Computed values

WSTe, 2D slab, 180°-twisted bilayer, S-on-Te stacking / r2SCAN+D3(BJ) / lattice constant a: 3.346 Å / mean distance to the nearest neighbour: 2.522 Å / height between the outermost atoms: 10.59 Å / spacing of the two layers' centres: 7.219 Å
NiCuSn$_4$ [P4/mmm] / r²SCAN / volume: 21.1 Å³ per atom
Cd$_4$CoCu$_3$ [P4/mmm] / HSE (remark: doubtful: it includes the strain energy of another functional's geometry) / formation energy: 0.01 eV per atom
NbWC2 [Pmc21], 4 + 4 superlattice / r²SCAN / density of states within about 0.4 eV of the Fermi level: 0.481 states/eV per atom
HfTaSi [Pnma] / r²SCAN / density of states within about 0.4 eV of the Fermi level: 0.499 states/eV per atom
CsRbCaMgSb2 [Pmm2], 1 + 1 superlattice / GGA-PBEsol (remark: doubtful) / static dielectric constant: 12.0
TiCoNiAl$_2$ [Pc], (2+2) SL / GGA-PBEsol / formation energy: -0.23 eV per atom
ZrTiTe$_2$ [P-6m2], (2+2) SL / r²SCAN / reflectance at 589 nm: 45.08 % / refractive index at 589 nm: 3.327 / extinction coefficient at 589 nm: 2.346 / refractive index at 193 nm: 1.820 / extinction coefficient at 193 nm: 2.192